First-principles data

Compound & Space group & Case & Method & Remark & Result \\
\hline
first intermediate in the aqueous cleavage of the Si-N bond of Si(NH2)2(OH)-NHSiH3 (a cluster model of silicon nitride) by NH2OH (by its O) & - & 3 further explicit waters, etchant at 1 mol/L, associative path; at this point: adduct & B3LYP-D4/C-PCM & - & internuclear distance of the scissile Si–N bond to the leaving group 1.742 Å \\
monoclinic HfO2 & P21/c & (N_i + Ti_Hf) complex, in its lowest form at each charge & DD-r2SCAN & the supercell may bias an open shell's anisotropy; not checked against measurements & lowest principal value of the elastic dipole tensor for q = +2, EF = E_VBM (positive = expansive) -4.4 eV; second-largest principal value of the elastic dipole tensor Pij at q = +2 with the Fermi level at the valence band edge (positive sign for expansion) -1.1 eV; largest principal value of the elastic dipole tensor in charge state +2 with the Fermi level at the VBM (positive for lattice expansion) 2.5 eV \\
pristine (010) facet of Pnma NiSi (smallest lattice constant b) & - & surface Ni atom (bonded to 4 Si, and to Cl of the adsorbate; 0.2 Å above the adsorbate-free surface's top heavy atom) beside intact adsorbed SnCl4, coverage 0.89 per nm² & RPBE ΔSCF on r2SCAN+rVV10 geometries & its lab check passed, but had no case like this; the thin slab distorts; the surface is metastable, as it has a lower form; partly dissociated, with a bond stretched by over 18%; its calibration, in a metal, may not carry over; at best metastable, as a reacted form is lower & Ni 2p3/2 BE (vs. EF, one-point calibration to experiment) 852.88 eV \\
monoclinic ZrO2 & P21/c & F_O center, on the 4e site with 3 Zr + 1 O neighbours at a mean 2.21 Å & DD-RSH-CAM & a further charge may be stable; this method missed its lab check & max. stable charge state q 1 e; lower end of the stable charge-state range 0.00 e \\
polar orthorhombic (Pca21) ZrO2 with Sc on 6.25% of the cation sites and compensating vacancies on 1.56% of the O sites & - & clamped to the polar phase's (001) plane at 0% biaxial strain, in its own lowest orientation, one quasi-random Zr30Sc2O63 cell & r2SCAN+rVV10 & not checked against measurements & min(apc, bpc, cpc) 5.060 Å; middle pseudocubic lattice parameter 5.094 Å; pseudocubic long-axis length 5.260 Å \\
non-crystalline In–Ga–Zn oxide with [In]:[Ga]:[Zn] = 1:2:1 & - & In atom (neighbours O at 2.08, 2.15, 2.17, 2.19, 2.21 and 2.28 Å; nearest metal Ga at 3.00 Å; 4.9 Å from the defect) at an O vacancy (charge +1; the missing O was bonded to 1 In, 1 Ga and 1 Zn; nearest metals Ga at 1.9 Å, In at 2.1 Å, Zn at 2.1 Å, Zn at 3.4 Å and Ga at 3.5 Å) & HSE06 on r2SCAN geometries & not checked against measurements; a learned potential made the glass; this method's Ga and In couplings were 30 to 70% too small in two measured radicals; the isotropic part lacks core polarization; this form is never the stable one in HSE06 & ¹¹⁵In isotropic hyperfine coupling constant 102 MHz; principal value of A(¹¹⁵In) with the smallest magnitude 96.0 MHz; intermediate-magnitude principal value of the ¹¹⁵In hyperfine tensor 97.0 MHz; largest-magnitude principal value of the ¹¹⁵In hyperfine tensor 112 MHz \\
non-crystalline InGaZnO4 formed by cooling at 3 kelvin per picosecond & - & Zn atom (with a share of the trapped electrons; neighbours O at 1.97, 2.03 and 2.18 Å; nearest metal Ga at 2.44 Å; 1.89 Å from the defect) at an O vacancy holding one H (charge -1; as H on metal; the missing O was bonded to 1 In, 1 Ga and 2 Zn; nearest metals Ga at 1.7 Å, Zn at 1.9 Å, In at 2.4 Å, Zn at 2.5 Å and Ga at 3.5 Å) & r2SCAN & a learned potential made the glass; it may ionize in a larger cell; metals trap two of the electrons, and in HSE06 such forms are almost never as stable as charge +1 & ns(defect) − ns(no defect) within the same atom's sphere 0.09 \\
α-cristobalite SiO2(101) with 4.9 single silanols per nm² & - & reaction O-SiMe2(NMe2)* + MeOH → O-SiMe2(OMe)* + HNMe2 (co-reactant's ligand exchange; following O-H* + SiMe2(NMe2)2 → O-SiMe2(NMe2)* + HNMe2; the grafted Si is bonded to one O of the surface), 1.63 nm² cell & transition-state theory on RPBE//r2SCAN+rVV10 & r2SCAN+rVV10 missed its lab check on barriers; a higher saddle may lie on the way & log10 k (s⁻¹) for barrier crossing from the adsorbed state, 100 °C -7.9; log10 k (s⁻¹) for barrier crossing from the adsorbed state, 200 °C -3.5; log10 k (s⁻¹) for barrier crossing from the adsorbed state, 300 °C -0.7; log10 k (s⁻¹) for barrier crossing from the adsorbed state, 400 °C 1.3 \\
L12 Al3Sc(111) / about 10 Å of melt-quenched TaN / L12 Al3Sc(111) junction & - & the lowest in energy of 3 small samples, listed from the bottom up, close-packed rows parallel, the two leads twinned & PBEsol + Landauer transport & the same calculation in r2SCAN missed its lab check on sharp joins of pure metals; a learned potential made the glass; the film has reacted with the leads & areal resistance 6.22 fΩ m²; mean reflection coefficient for electrons 77.1 %; area-normalized Landauer conductance 0.1239 ×10¹⁵ S/m² \\
fluorinated α-Al2O3(0001), with 15.3 F per nm² & - & reaction Al* + 3 F* + CO(g) → Al vacancy + AlF3(CO)(g) at a top Al atom (originally bonded to 3 O and 3 F), 1.37 nm² cell & r2SCAN+rVV10 & not checked against measurements & energy of the overall reaction per atom removed 4.11 eV \\
Sc-doped wurtzite GaN with Sc on 8.33% of cation sites & - & (0001) film at -1% biaxial strain, one quasi-random Ga44Sc4N48 cell, single domain & PBEsol & not checked against measurements & stiffness coefficient C11 334 GPa; stiffness coefficient C12 143 GPa; stiffness coefficient C13 108 GPa; stiffness coefficient C33 356 GPa; stiffness coefficient C44 82 GPa \\
the gas-phase dissociation Al(SH)3⁺ → Al(SH)2⁺ + SH & - & - & ωB97M-V//ωB97X-D3(BJ) & not checked against measurements & fragmentation energy at 0 K 1.57 eV \\